First-principles data

Compound; System; Theory; Remark; Result
an N vacancy near the interface of Si3N4 on GaN(1-100); 1.6 Å into the GaN from interface 2, at a site bonded to 4 Ga; HISS; "one site in one model; not converged with the cell's size; the same calculation in HSE06 missed its lab check"; thermodynamic charge-state transition energy (+3/+1) from the valence band top of GaN 1.17 eV
O vacancy with 2 N in place of 2 O beside it near the interface of SiO2 on the polar faces of GaN; amorphous SiO2 on GaN(0001) (Ga face), interface no. 1, 0.7 Å from the interface into the SiO2; HISS; "one site in one model; involves a charge at which two N have bonded as N2 or its anion; includes a wider rearrangement of the stack; its depth differs with its charge; the same calculation in HSE06 missed its lab check"; thermodynamic charge-state transition energy (+4/+3) from the valence band top of GaN 0.59 eV